DFT results

With r2SCAN+SOC, we obtain for ZrMnPt (space group P4/nmm) (remark: not the ground state) a computed band gap of 0.00 eV.
Calculations on RuRb$_{4}$O$_{4}$ (space group C2/m) with SCAN0 yield a computed band gap of 3.00 eV.
Experiment gives unstrained C (diamond, Fd-3m) a band gap of 5.5 eV (298 K). Calculations on diamond (C) (uniaxial strain ε = -1% along [110]) with PBEsol+D3 yield a computed band gap of 4.31 eV.
Calculations on LiCuPt$_{2}$ (space group Fm$\bar{3}$m) (lattice fixed to that of Pt$_{2}$CuZn) with hybrid DFT (HSE06) yield a computed band gap of 0.00 eV.